Computed values

amorphous In-Zn oxide (In:Zn = 1:2), O atom (bonded to 2 In and 2 Zn; 3.48 Å from the defect) at two interstitial H from a split H2 (charge 0; as one H on metal and a hydroxyl; the metals nearest to either H are Zn at 1.6 Å, Zn at 2.4 Å, Zn at 2.4 Å, Zn at 2.5 Å and In at 2.6 Å) by DFT-r2SCAN (remark: not checked against measurements; a learned potential made the glass; with the core hole its sign may differ) -> initial-state contribution to the O 1s binding energy shift from the average over O atoms in the defect-free film -0.01 eV, O 1s binding energy shift without final-state effects, relative to the same atom in the absence of the defect 0.01 eV
indium gallium oxide (amorphous, 2 In per 1 Ga), O atom (bonded to 3 In and 1 Ga; 2.78 Å from the defect) at an O vacancy with one H 4.4 Å away (charge +1; as H on metal; the missing O was bonded to 1 In and 2 Ga; the metals nearest to the vacant site are Ga at 2.1 Å, Ga at 2.5 Å, In at 2.7 Å, In at 3.1 Å and Ga at 3.2 Å) by DFT-r2SCAN (remark: not checked against measurements; a learned potential made the glass; without the cell's charged background, about 0.2 eV higher per unit of positive charge; with the core hole its sign may differ) -> initial-state contribution to the O 1s binding energy shift from the average over O atoms in the defect-free film 0.26 eV, O 1s binding energy shift without final-state effects, relative to the same atom in the absence of the defect 0.14 eV
indium zinc oxide (amorphous, 1 In per 5 Zn), O atom (bonded to 4 Zn; 3.17 Å from the defect) at an O vacancy holding one H (charge -1; as H on metal; the missing O was bonded to 4 Zn; nearest metals Zn at 1.7 Å, Zn at 1.8 Å, Zn at 1.9 Å, Zn at 2.1 Å and Zn at 3.2 Å) by DFT-r2SCAN (remark: not checked against measurements; a learned potential made the glass; it may ionize in a larger cell; metals trap two of the electrons, and in HSE06 such forms are almost never as stable as charge +1; without the cell's charged background, about 0.2 eV higher per unit of positive charge; with the core hole its sign may differ) -> initial-state contribution to the O 1s binding energy shift from the average over O atoms in the defect-free film 0.32 eV, O 1s binding energy shift without final-state effects, relative to the same atom in the absence of the defect 0.01 eV
gallium zinc oxide (amorphous, 2 Ga per 1 Zn), O atom (bonded to 1 Ga and 3 Zn; 3.76 Å from the defect) at interstitial H (charge +1; as a hydroxyl; nearest metals Ga at 2.3 Å, Zn at 2.6 Å, Zn at 2.6 Å, Ga at 3.1 Å and Zn at 3.1 Å) by DFT-r2SCAN (remark: not checked against measurements; a learned potential made the glass; without the cell's charged background, about 0.2 eV higher per unit of positive charge; with the core hole its sign may differ) -> initial-state contribution to the O 1s binding energy shift from the average over O atoms in the defect-free film -0.19 eV, O 1s binding energy shift without final-state effects, relative to the same atom in the absence of the defect -0.08 eV
gallium zinc oxide (amorphous, 5 Ga per 1 Zn), O atom (bonded to 2 Ga and 1 Zn; 3.85 Å from the defect) at an O vacancy with one H 2.1 Å away (charge -1; as H on metal; the missing O was bonded to 3 Ga; the metals nearest to the vacant site are Ga at 1.5 Å, Ga at 1.6 Å, Ga at 2.1 Å, Ga at 3.2 Å and Zn at 3.3 Å) by DFT-r2SCAN (remark: not checked against measurements; a learned potential made the glass; metals trap two of the electrons; without the cell's charged background, about 0.2 eV higher per unit of positive charge; with the core hole its sign may differ) -> initial-state contribution to the O 1s binding energy shift from the average over O atoms in the defect-free film -0.03 eV, O 1s binding energy shift without final-state effects, relative to the same atom in the absence of the defect -0.09 eV
In-Ga-Zn oxide (amorphous, 1:1:2 metal atomic ratio), O atom (bonded to 3 In and 1 Zn; 3.10 Å from the defect) at an O vacancy (charge 0; the missing O was bonded to 2 In, 1 Ga and 1 Zn; nearest metals Ga at 1.6 Å, In at 1.9 Å, Zn at 2.3 Å, In at 2.7 Å and Ga at 3.0 Å) by DFT-r2SCAN (remark: not checked against measurements; a learned potential made the glass; includes a lasting rearrangement of the glass; with the core hole its sign may differ) -> initial-state contribution to the O 1s binding energy shift from the average over O atoms in the defect-free film -0.20 eV, O 1s binding energy shift without final-state effects, relative to the same atom in the absence of the defect 0.03 eV
In-Ga-Zn oxide (amorphous, 1:3:6 metal atomic ratio), O atom (bonded to 1 In, 1 Ga and 2 Zn; 3.52 Å from the defect) (the higher in shift of 2 such) at interstitial H (charge +1; as a hydroxyl; nearest metals Ga at 2.4 Å, Ga at 2.5 Å, Zn at 2.8 Å, In at 3.4 Å and Zn at 3.5 Å) by DFT-r2SCAN (remark: not checked against measurements; a learned potential made the glass; without the cell's charged background, about 0.2 eV higher per unit of positive charge; with the core hole its sign may differ) -> initial-state contribution to the O 1s binding energy shift from the average over O atoms in the defect-free film 0.66 eV, O 1s binding energy shift without final-state effects, relative to the same atom in the absence of the defect 0.25 eV
indium zinc oxide (amorphous, 2 In per 1 Zn), O atom (bonded to 3 In and 1 Zn; 3.20 Å from the defect) at an O vacancy holding two H (charge 0; as two H on metals; the missing O was bonded to 2 In and 2 Zn; nearest metals Zn at 2.1 Å, In at 2.3 Å, In at 2.5 Å, In at 3.0 Å and Zn at 3.3 Å) by DFT-r2SCAN (remark: not checked against measurements; a learned potential made the glass; includes a lasting rearrangement of the glass; with the core hole its sign may differ) -> initial-state contribution to the O 1s binding energy shift from the average over O atoms in the defect-free film -0.06 eV, O 1s binding energy shift without final-state effects, relative to the same atom in the absence of the defect -0.10 eV
amorphous Ga-Zn oxide (Ga:Zn = 1:5), O atom (bonded to 4 Zn; 3.97 Å from the defect) at an O vacancy (charge 0; the missing O was bonded to 4 Zn; nearest metals Zn at 1.3 Å, Zn at 1.7 Å, Zn at 1.8 Å, Zn at 2.9 Å and Zn at 3.5 Å) by DFT-r2SCAN (remark: not checked against measurements; a learned potential made the glass; with the core hole its sign may differ) -> initial-state contribution to the O 1s binding energy shift from the average over O atoms in the defect-free film -0.07 eV, O 1s binding energy shift without final-state effects, relative to the same atom in the absence of the defect 0.01 eV
amorphous In-Ga-Zn oxide (In:Ga:Zn = 3:2:1), O atom (bonded to 2 In and 1 Ga; 2.96 Å from the defect) at interstitial H (charge -1; as H on metal; nearest metals In at 1.9 Å, In at 2.2 Å, In at 2.7 Å, In at 2.8 Å and Ga at 2.9 Å) by DFT-r2SCAN (remark: not checked against measurements; a learned potential made the glass; usually not the lowest form at this charge; without the cell's charged background, about 0.2 eV higher per unit of positive charge; with the core hole its sign may differ) -> initial-state contribution to the O 1s binding energy shift from the average over O atoms in the defect-free film -0.29 eV, O 1s binding energy shift without final-state effects, relative to the same atom in the absence of the defect -0.01 eV
amorphous Ga2O3, interstitial H (charge +1) by DFT-r2SCAN (remark: not checked against measurements; a learned potential made the glass; without the cell's charged background, about 0.2 eV higher per unit of positive charge; with the core hole its sign may differ; some sites include a lasting rearrangement of the glass) -> initial-state ΔEB(O 1s) (mean for non-hydroxyl O within 4 Å of the defect, referenced to the same atoms in the defect-free cell, averaged over 31 sites) 0.13 eV, defect-induced change in the average initial-state 1s binding energy of the same non-hydroxyl oxygen atoms within 4 Å of the defect (minimum across 31 sites) -0.04 eV, initial-state O 1s core-electron binding energy shift (ΔCEBE) from the same atoms in the defect-free host, averaged over non-hydroxyl O within 4 Å of the defect, maximum of 31 sites sampled 0.28 eV
In-Ga-Zn oxide (amorphous, 1:3:2 metal atomic ratio), O atom (bonded to 2 Ga and 1 Zn; 2.81 Å from the defect) at interstitial H (charge +1; as a hydroxyl; nearest metals Ga at 2.3 Å, Ga at 2.4 Å, Zn at 2.5 Å, Zn at 2.9 Å and Ga at 3.1 Å) by DFT-r2SCAN (remark: not checked against measurements; a learned potential made the glass; includes a lasting rearrangement of the glass; without the cell's charged background, about 0.2 eV higher per unit of positive charge; with the core hole its sign may differ) -> initial-state contribution to the O 1s binding energy shift from the average over O atoms in the defect-free film 0.03 eV, O 1s binding energy shift without final-state effects, relative to the same atom in the absence of the defect 0.13 eV